DFT results

Rh8Ba3B6 (Fmmm); DFT (r2SCAN); free-carrier plasma frequency: 2.85 eV; √⟨v_F²⟩: 4.16 ×10⁵ m/s; ρ·λ: 26.7 ×10⁻¹⁶ Ω m²; smallest intraband plasma frequency: 2.58 eV; maximum plasma frequency: 3.11 eV; product of resistivity and electron mean free path along the most favourable axis: 23.8 ×10⁻¹⁶ Ω m²
MgZn5Ga2 (Immm); DFT (r2SCAN); free-carrier plasma frequency: 6.84 eV; √⟨v_F²⟩: 10.5 ×10⁵ m/s; ρ·λ: 11.6 ×10⁻¹⁶ Ω m²; smallest intraband plasma frequency: 6.30 eV; maximum plasma frequency: 7.57 eV; product of resistivity and electron mean free path along the most favourable axis: 9.73 ×10⁻¹⁶ Ω m²
Au2PtLa8 (C2/m); DFT (r2SCAN); free-carrier plasma frequency: 2.29 eV; √⟨v_F²⟩: 2.80 ×10⁵ m/s; ρ·λ: 27.9 ×10⁻¹⁶ Ω m²; smallest intraband plasma frequency: 2.01 eV; maximum plasma frequency: 2.45 eV; product of resistivity and electron mean free path along the most favourable axis: 24.9 ×10⁻¹⁶ Ω m²
Pd3TiCa2Sb4 (P-4m2); DFT (r2SCAN); free-carrier plasma frequency: 3.32 eV; √⟨v_F²⟩: 5.66 ×10⁵ m/s; ρ·λ: 29.3 ×10⁻¹⁶ Ω m²; smallest intraband plasma frequency: 0.26 eV; maximum plasma frequency: 4.07 eV; product of resistivity and electron mean free path along the most favourable axis: 19.6 ×10⁻¹⁶ Ω m²
LaScIr4 (F-43m); DFT (r2SCAN); free-carrier plasma frequency: 2.18 eV; √⟨v_F²⟩: 2.60 ×10⁵ m/s; ρ·λ: 31.5 ×10⁻¹⁶ Ω m²
In2Au5 (C2/m); DFT (r2SCAN); free-carrier plasma frequency: 6.65 eV; √⟨v_F²⟩: 10.5 ×10⁵ m/s; ρ·λ: 12.4 ×10⁻¹⁶ Ω m²; smallest intraband plasma frequency: 5.87 eV; maximum plasma frequency: 7.65 eV; product of resistivity and electron mean free path along the most favourable axis: 9.20 ×10⁻¹⁶ Ω m²
NbZr5C6 (C2/m); DFT (r2SCAN); free-carrier plasma frequency: 4.34 eV; √⟨v_F²⟩: 7.14 ×10⁵ m/s; ρ·λ: 18.9 ×10⁻¹⁶ Ω m²; smallest intraband plasma frequency: 4.24 eV; maximum plasma frequency: 4.47 eV; product of resistivity and electron mean free path along the most favourable axis: 18.0 ×10⁻¹⁶ Ω m²
Zn4Cu2Pt (I4/mmm); DFT (r2SCAN); free-carrier plasma frequency: 5.24 eV; √⟨v_F²⟩: 7.91 ×10⁵ m/s; ρ·λ: 15.5 ×10⁻¹⁶ Ω m²; smallest intraband plasma frequency: 4.67 eV; maximum plasma frequency: 6.21 eV; product of resistivity and electron mean free path along the most favourable axis: 12.3 ×10⁻¹⁶ Ω m²
RhNi14Co (Amm2); DFT (r2SCAN); free-carrier plasma frequency: 5.30 eV; √⟨v_F²⟩: 3.24 ×10⁵ m/s; ρ·λ: 7.83 ×10⁻¹⁶ Ω m²; smallest intraband plasma frequency: 4.87 eV; maximum plasma frequency: 5.51 eV; product of resistivity and electron mean free path along the most favourable axis: 6.85 ×10⁻¹⁶ Ω m²
Ga2Nb3S6 (R32); r2SCAN+rVV10; free-carrier plasma frequency: 2.21 eV; √⟨v_F²⟩: 3.89 ×10⁵ m/s; ρ·λ: 40.5 ×10⁻¹⁶ Ω m²; smallest intraband plasma frequency: 0.39 eV; maximum plasma frequency: 2.70 eV; product of resistivity and electron mean free path along the most favourable axis: 27.3 ×10⁻¹⁶ Ω m²
SnPd5Li2 (I4/mmm); DFT (r2SCAN); free-carrier plasma frequency: 3.79 eV; √⟨v_F²⟩: 5.11 ×10⁵ m/s; ρ·λ: 18.3 ×10⁻¹⁶ Ω m²; smallest intraband plasma frequency: 3.58 eV; maximum plasma frequency: 4.18 eV; product of resistivity and electron mean free path along the most favourable axis: 15.0 ×10⁻¹⁶ Ω m²
CaLa3Ir (P-1); DFT (r2SCAN); free-carrier plasma frequency: 1.92 eV; √⟨v_F²⟩: 2.24 ×10⁵ m/s; ρ·λ: 32.2 ×10⁻¹⁶ Ω m²; smallest intraband plasma frequency: 1.71 eV; maximum plasma frequency: 2.13 eV; product of resistivity and electron mean free path along the most favourable axis: 27.6 ×10⁻¹⁶ Ω m²
Al3ZnY3Ge2 (P-62m); DFT (r2SCAN); free-carrier plasma frequency: 2.83 eV; √⟨v_F²⟩: 4.17 ×10⁵ m/s; ρ·λ: 28.1 ×10⁻¹⁶ Ω m²; smallest intraband plasma frequency: 2.63 eV; maximum plasma frequency: 2.92 eV; product of resistivity and electron mean free path along the most favourable axis: 27.3 ×10⁻¹⁶ Ω m²
Ni3CaSi2 (C2/m); DFT (r2SCAN); free-carrier plasma frequency: 3.60 eV; √⟨v_F²⟩: 3.50 ×10⁵ m/s; ρ·λ: 14.4 ×10⁻¹⁶ Ω m²; smallest intraband plasma frequency: 2.68 eV; maximum plasma frequency: 4.32 eV; product of resistivity and electron mean free path along the most favourable axis: 10.8 ×10⁻¹⁶ Ω m²
ZnRh6Co (C2/m); DFT (r2SCAN); free-carrier plasma frequency: 2.94 eV; √⟨v_F²⟩: 2.32 ×10⁵ m/s; ρ·λ: 14.6 ×10⁻¹⁶ Ω m²; smallest intraband plasma frequency: 2.52 eV; maximum plasma frequency: 3.19 eV; product of resistivity and electron mean free path along the most favourable axis: 12.5 ×10⁻¹⁶ Ω m²
MgZrPd (P-62m); DFT (r2SCAN); free-carrier plasma frequency: 3.06 eV; √⟨v_F²⟩: 2.92 ×10⁵ m/s; ρ·λ: 16.5 ×10⁻¹⁶ Ω m²; smallest intraband plasma frequency: 2.49 eV; maximum plasma frequency: 3.97 eV; product of resistivity and electron mean free path along the most favourable axis: 10.9 ×10⁻¹⁶ Ω m²
AgSr6Si2 (Immm); DFT (r2SCAN); free-carrier plasma frequency: 1.57 eV; √⟨v_F²⟩: 3.23 ×10⁵ m/s; ρ·λ: 69.6 ×10⁻¹⁶ Ω m²; smallest intraband plasma frequency: 1.25 eV; maximum plasma frequency: 1.98 eV; product of resistivity and electron mean free path along the most favourable axis: 51.6 ×10⁻¹⁶ Ω m²
AuCu2Cl6 (C2/c); r2SCAN+U+rVV10; free-carrier plasma frequency: 0.59 eV; √⟨v_F²⟩: 0.68 ×10⁵ m/s; ρ·λ: 105 ×10⁻¹⁶ Ω m²; smallest intraband plasma frequency: 0.52 eV; maximum plasma frequency: 0.67 eV; product of resistivity and electron mean free path along the most favourable axis: 86.8 ×10⁻¹⁶ Ω m²
Sn4Cu3MgBa2 (P-4m2); DFT (r2SCAN); free-carrier plasma frequency: 4.43 eV; √⟨v_F²⟩: 6.60 ×10⁵ m/s; ρ·λ: 17.2 ×10⁻¹⁶ Ω m²; smallest intraband plasma frequency: 3.24 eV; maximum plasma frequency: 4.92 eV; product of resistivity and electron mean free path along the most favourable axis: 13.9 ×10⁻¹⁶ Ω m²
La2RhIn8 (P4/mmm); DFT (r2SCAN); free-carrier plasma frequency: 4.52 eV; √⟨v_F²⟩: 7.30 ×10⁵ m/s; ρ·λ: 18.3 ×10⁻¹⁶ Ω m²; smallest intraband plasma frequency: 3.17 eV; maximum plasma frequency: 5.06 eV; product of resistivity and electron mean free path along the most favourable axis: 14.9 ×10⁻¹⁶ Ω m²
Pt3Rh3Mn2 (Pmmm); DFT (r2SCAN); free-carrier plasma frequency: 4.28 eV; √⟨v_F²⟩: 3.68 ×10⁵ m/s; ρ·λ: 11.1 ×10⁻¹⁶ Ω m²; smallest intraband plasma frequency: 3.98 eV; maximum plasma frequency: 4.46 eV; product of resistivity and electron mean free path along the most favourable axis: 10.7 ×10⁻¹⁶ Ω m²
Ir5V2Ti (Pbam); DFT (r2SCAN); free-carrier plasma frequency: 3.11 eV; √⟨v_F²⟩: 2.76 ×10⁵ m/s; ρ·λ: 15.9 ×10⁻¹⁶ Ω m²; smallest intraband plasma frequency: 2.51 eV; maximum plasma frequency: 3.53 eV; product of resistivity and electron mean free path along the most favourable axis: 12.4 ×10⁻¹⁶ Ω m²
SnAu4Sb3 (Imm2); DFT (r2SCAN); free-carrier plasma frequency: 5.44 eV; √⟨v_F²⟩: 8.09 ×10⁵ m/s; ρ·λ: 14.6 ×10⁻¹⁶ Ω m²; smallest intraband plasma frequency: 5.24 eV; maximum plasma frequency: 5.66 eV; product of resistivity and electron mean free path along the most favourable axis: 13.8 ×10⁻¹⁶ Ω m²
Ni5Fe (Cmmm); DFT (r2SCAN); free-carrier plasma frequency: 6.47 eV; √⟨v_F²⟩: 5.40 ×10⁵ m/s; ρ·λ: 8.27 ×10⁻¹⁶ Ω m²; smallest intraband plasma frequency: 6.40 eV; maximum plasma frequency: 6.61 eV; product of resistivity and electron mean free path along the most favourable axis: 7.24 ×10⁻¹⁶ Ω m²
Fe3Zn10 (Fmm2); DFT (r2SCAN); free-carrier plasma frequency: 4.02 eV; √⟨v_F²⟩: 5.08 ×10⁵ m/s; ρ·λ: 23.3 ×10⁻¹⁶ Ω m²; smallest intraband plasma frequency: 3.98 eV; maximum plasma frequency: 4.09 eV; product of resistivity and electron mean free path along the most favourable axis: 21.4 ×10⁻¹⁶ Ω m²
IrTh2Br2 (R-3m); r2SCAN+rVV10; free-carrier plasma frequency: 2.41 eV; √⟨v_F²⟩: 3.49 ×10⁵ m/s; ρ·λ: 29.9 ×10⁻¹⁶ Ω m²; smallest intraband plasma frequency: 0.44 eV; maximum plasma frequency: 2.94 eV; product of resistivity and electron mean free path along the most favourable axis: 20.2 ×10⁻¹⁶ Ω m²
RuNbTa3 (C2/m); DFT (r2SCAN); free-carrier plasma frequency: 4.26 eV; √⟨v_F²⟩: 4.77 ×10⁵ m/s; ρ·λ: 13.9 ×10⁻¹⁶ Ω m²; smallest intraband plasma frequency: 3.60 eV; maximum plasma frequency: 4.71 eV; product of resistivity and electron mean free path along the most favourable axis: 11.6 ×10⁻¹⁶ Ω m²
Sn6Rh4Ca (I-42m); DFT (r2SCAN); free-carrier plasma frequency: 2.91 eV; √⟨v_F²⟩: 5.09 ×10⁵ m/s; ρ·λ: 33.0 ×10⁻¹⁶ Ω m²; smallest intraband plasma frequency: 2.04 eV; maximum plasma frequency: 3.27 eV; product of resistivity and electron mean free path along the most favourable axis: 27.3 ×10⁻¹⁶ Ω m²
Al2IrNiMn4 (P-4m2); DFT (r2SCAN); free-carrier plasma frequency: 3.97 eV; √⟨v_F²⟩: 4.25 ×10⁵ m/s; ρ·λ: 13.9 ×10⁻¹⁶ Ω m²; smallest intraband plasma frequency: 2.89 eV; maximum plasma frequency: 4.41 eV; product of resistivity and electron mean free path along the most favourable axis: 11.6 ×10⁻¹⁶ Ω m²
Rb2Sc2Sb2S (I4/mmm); r2SCAN+rVV10; free-carrier plasma frequency: 1.33 eV; √⟨v_F²⟩: 3.25 ×10⁵ m/s; ρ·λ: 95.7 ×10⁻¹⁶ Ω m²; smallest intraband plasma frequency: 1.10 eV; maximum plasma frequency: 1.43 eV; product of resistivity and electron mean free path along the most favourable axis: 89.7 ×10⁻¹⁶ Ω m²
Al3Hf3C5 (P63/mmc); DFT (r2SCAN); free-carrier plasma frequency: 3.63 eV; √⟨v_F²⟩: 8.84 ×10⁵ m/s; ρ·λ: 33.1 ×10⁻¹⁶ Ω m²; smallest intraband plasma frequency: 0.48 eV; maximum plasma frequency: 4.43 eV; product of resistivity and electron mean free path along the most favourable axis: 22.2 ×10⁻¹⁶ Ω m²
AlAg2Mg3 (P4/mmm); DFT (r2SCAN); free-carrier plasma frequency: 6.98 eV; √⟨v_F²⟩: 11.1 ×10⁵ m/s; ρ·λ: 11.8 ×10⁻¹⁶ Ω m²; smallest intraband plasma frequency: 6.94 eV; maximum plasma frequency: 7.00 eV; product of resistivity and electron mean free path along the most favourable axis: 11.7 ×10⁻¹⁶ Ω m²